Computed values

DFT-PBEsol predicts that FrOsF6 [R-3m, rhombohedral] (under biaxial strain of -1% in the (10-10) plane) has a total magnetic moment per atom of 0.38 μB per atom.
r2SCAN+rVV10 gives AgFe2IO6 [R3, rhombohedral] a total magnetic moment per atom of 0.00 μB per atom.
DFT-r2SCAN gives Sr2Li2CoO2S2 [I4/mmm] (+1.5% uniaxial strain along [001]) a total magnetic moment per atom of 0.26 μB per atom.
DFT-HSE06 predicts that AuCrS2 [R-3m, rhombohedral] (under biaxial strain of +2% in the (10-10) plane) has a total magnetic moment per atom of 0.00 μB per atom.
rev-vdW-DF2 gives PtMn [P4/mmm] (+1.6% uniaxial strain along [001]) a total magnetic moment per atom of 0.00 μB per atom.
rVV10 gives TaWV2S8 [Pmm2, orthorhombic] (under biaxial strain of +2.4% in the (010) plane) a total magnetic moment per atom of 0.16 μB per atom.
TPSS gives FeIr5 [Cmmm] (+2.4% uniaxial strain along [100]) a total magnetic moment per atom of 0.00 μB per atom.
HISS gives inverse Heusler Mn2RuSn (-1.5% biaxial strain in (111), no Poisson relaxation) a total magnetic moment per atom of 2.07 μB per atom.
r2SCAN+SOC predicts that TiMn2S6 [P-3m1, trigonal] has a total magnetic moment per atom of 0.67 μB per atom.
rVV10 gives Mo3S4Se2 [Cm] (on the lattice of Hf3S4Se2) a total magnetic moment per atom of 0.16 μB per atom.
LDA+U predicts that ZrVBr6 [P-31m, trigonal] has a total magnetic moment per atom of 0.00 μB per atom.
rVV10+SOC gives NiC2N2S2 [P-1, triclinic] a total magnetic moment per atom of 0.00 μB per atom.